First-principles data

At the r2SCAN level, vanadium sulfide (V$_3$S) in #121 (at 300 kelvin) shows a median free path (heat carriers) of 68 nm, a median speed (heat carriers) of 3.9 km/s and a median lifetime (heat carriers) of 13 ps. According to r2SCAN+U, chromium molybdenum fluoride (CrMoF$_6$) in #148 (at 600 kelvin) has a lattice thermal conductivity of 5.4 W/(m K), an isotopically pure lattice thermal conductivity of 5.4 W/(m K), a lattice thermal conductivity in 100 nm grains of 4.4 W/(m K), a lattice thermal diffusivity of 1.8 mm²/s, an isochoric heat capacity of 3.04 MJ/(m³ K) and a heat capacity weighted anharmonic linewidth percent of frequency of 4.0. According to r2SCAN, Sr(OH)Br in #12 has an isochoric specific heat at 298 K of 0.429 J/(g K). According to HSE06 + SOC, holes in Bi2OSe2 in P4/nmm has a Seebeck coefficient at 300 K (doping 1e+18 per cm³) of 486 μV/K, a Seebeck coefficient at 300 K (doping 1e+19 per cm³) of 287 μV/K, a Seebeck coefficient at 300 K (doping 1e+20 per cm³) of 94 μV/K and a Seebeck coefficient at 300 K (doping 1e+21 per cm³) of 59 μV/K.